Calculated properties

| Formula | Symmetry | Functional | Calculated bandgap [eV] |
|---|---|---|---|
| monoclinic AgAlP2O7 | P21/c, no. 14 | hybrid DFT (HSE06) | 5.32 |